* SrCaSiO₄ in P2₁/m, No. 11, antimony-on-silicon substitution, substituted fraction x = 1/4: WC total spin magnetic moment of the cell 1 Bohr magnetons, largest single-site spin moment (m_max) 0.158 Bohr magnetons
* Ca₂Ru₂O₇ in I4₁/amd, No. 141, gadolinium-on-calcium substitution, substituted fraction x = 1/8: HSE12 (remark: doubtful: the run may have ended in a false, metastable or unconverged electronic or spin state) total spin magnetic moment of the cell 4 Bohr magnetons
* zircon (ZrSiO₄), cadmium-on-silicon substitution, substituted fraction x = 1/6: r2SCAN total spin magnetic moment of the cell 1.999 Bohr magnetons, largest single-site spin moment (m_max) 0.471 Bohr magnetons
* TiGeO₄ in P2/c, No. 13, antimony-on-titanium substitution, substituted fraction x = 1/4: HSE06 (remark: doubtful) total spin magnetic moment of the cell 0.000 Bohr magnetons, largest single-site spin moment (m_max) 0.000 Bohr magnetons
* Pd2GeO6, As substituting for O (next to 2 Ge and 1 Pd) in a sheet, 1 in 30: r2SCAN total spin magnetic moment of the cell 1 Bohr magnetons, largest single-site spin moment (m_max) 0.351 Bohr magnetons
* alpha-PbO2-type SnO2 in Pbcn, Lu substituting for Sn, 1 in 8: optPBE-vdW total spin magnetic moment of the cell 1 Bohr magnetons, largest single-site spin moment (m_max) 0.134 Bohr magnetons
* Nb₂O₅ in P1̄, No. 2, tin-on-niobium substitution, substituted fraction x = 1/8: PBEsol (remark: doubtful: it relaxed to a cell whose proportions differ from the given one's by over 8%) total spin magnetic moment of the cell 0.664 Bohr magnetons, largest single-site spin moment (m_max) 0.075 Bohr magnetons
* Mg₂STe in R3m, No. 160, neutral magnesium vacancy (next to 1 S and 3 Te), calculated in a cell of 64 atoms: PBEsol (remark: doubtful) total spin magnetic moment of the cell 0.500 Bohr magnetons, largest single-site spin moment (m_max) 0.079 Bohr magnetons
* Sr₂HfS₄ in Pbam, No. 55, fluorine-on-sulfur substitution (next to 2 Hf), substituted fraction x = 1/16: HSE06 (remark: doubtful) total spin magnetic moment of the cell 0.500 Bohr magnetons, largest single-site spin moment (m_max) 0.106 Bohr magnetons
* β-Y₂Si₂O₇, manganese-on-silicon substitution, substituted fraction x = 1/6: PBEsol+SOC total spin magnetic moment of the cell 2.998 Bohr magnetons, largest single-site spin moment (m_max) 2.486 Bohr magnetons, maximum absolute local orbital moment 0.054 Bohr magnetons
* MgCN₂ in R3̄m, No. 166, palladium-on-magnesium substitution, substituted fraction x = 1/16: PBEsol total spin magnetic moment of the cell 2 Bohr magnetons, largest single-site spin moment (m_max) 1.016 Bohr magnetons
* In6PAs4Sb in P3m1, neutral In vacancy (site 5 of 6), 36-atom cell: GAM (remark: doubtful: the moment doesn't fit the electron count, so bands are partly filled on this k-mesh) total spin magnetic moment of the cell 0.680 Bohr magnetons, largest single-site spin moment (m_max) 0.108 Bohr magnetons
* ε-InSe in P6̄m2, No. 187, scandium-on-selenium substitution (site 2 of 2), substituted fraction x = 1/16: rVV10 (remark: doubtful) total spin magnetic moment of the cell 0.333 Bohr magnetons, largest single-site spin moment (m_max) 0.133 Bohr magnetons
* fergusonite YNbO₄ in C2/c, No. 15, molybdenum-on-yttrium substitution, substituted fraction x = 1/4: r2SCAN total spin magnetic moment of the cell 3 Bohr magnetons
* Mg₂PbMnO₆ in R3, No. 146, lithium-on-magnesium substitution (site 1 of 2), substituted fraction x = 1/8: r²SCAN+rVV10 total spin magnetic moment of the cell 11 Bohr magnetons, largest single-site spin moment (m_max) 2.638 Bohr magnetons
* TiClI₂ in Ama2, No. 40, neutral chlorine vacancy, calculated in a cell of 32 atoms: HSE06+D3(BJ) (remark: doubtful: the run may have ended in a false, metastable or unconverged electronic or spin state) total spin magnetic moment of the cell 5 Bohr magnetons, largest single-site spin moment (m_max) 0.958 Bohr magnetons
* CuC₄N₂H₄Cl₂, mercury-on-copper substitution in a sheet, substituted fraction x = 1/4: LDA total spin magnetic moment of the cell 2.999 Bohr magnetons, largest single-site spin moment (m_max) 0.504 Bohr magnetons
* InAl₃P₃As in R3m, No. 160, neutral indium-on-phosphorus antisite (next to 1 Al and 3 In), calculated in a cell of 32 atoms: BLYP (remark: doubtful) total spin magnetic moment of the cell 0.179 Bohr magnetons, largest single-site spin moment (m_max) 0.056 Bohr magnetons
* Ru₅Co in P3̄m1, No. 164, copper-on-cobalt substitution, 25% Cu-doped: WC (remark: doubtful) total spin magnetic moment of the cell 3.609 Bohr magnetons
* rhombohedral LaAlO₃ in R3̄c, No. 167, tantalum-on-aluminum substitution, substituted fraction x = 1/8: PBEsol total spin magnetic moment of the cell 2 Bohr magnetons
* Al₂O₃ in Pbcn, No. 60, vanadium-on-aluminum substitution, 12.5% V-doped: PBEsol+SOC total spin magnetic moment of the cell 1.999 Bohr magnetons, largest single-site spin moment (m_max) 1.814 Bohr magnetons, maximum absolute local orbital moment 0.049 Bohr magnetons
* BaLa2S4 in Cmcm, neutral F interstitial, 28-atom cell: WC (remark: doubtful) total spin magnetic moment of the cell 0.005 Bohr magnetons, largest single-site spin moment (m_max) 0.001 Bohr magnetons
* Ca₂GeSiN₄ in I4̄, No. 82, boron-on-silicon substitution, substituted fraction x = 1/4: PBEsol total spin magnetic moment of the cell 0.937 Bohr magnetons, largest single-site spin moment (m_max) 0.106 Bohr magnetons
* GaAl₅As₃Sb₃ in P3m1, No. 156, sulfur-on-arsenic substitution (next to 1 Al and 3 Ga), substituted fraction x = 1/12: r2SCAN (remark: doubtful: the moment doesn't fit the electron count, so bands are partly filled on this k-mesh) total spin magnetic moment of the cell 0.770 Bohr magnetons, largest single-site spin moment (m_max) 0.084 Bohr magnetons